DFT results

clean Ge(001)-2×1, strained by +1.5% in its plane, reaction Si2H6(g) → SiH3* + SiH3* (dissociative adsorption; the two halves go to facing atoms of two dimer rows) at whichever two nearby dimer atoms give the lowest path (bare Ge and bare Ge), 2.64 nm² cell by RPBE//r²SCAN+rVV10 (remark: r2SCAN+rVV10 missed its lab check on barriers; a lower path may exist; other bonds change too; the product isn't quite the equation's) -> energy barrier of the reverse step 0.42 eV
H-covered Si(111) with one adatom bound to each topmost Si, etch step (*Si)3Si• + SF4(g) → (*Si)3SiF + SF3(g) (the dangling bond taking F from SF4), A_cell = 1.15 nm² by HSE06-D3(BJ)//r²SCAN+rVV10 (remark: this method missed its lab check on barriers; its electronic state is in doubt; semilocal DFT tends to lower or remove radicals' barriers) -> Ea,rev (from adsorbed products) 2.03 eV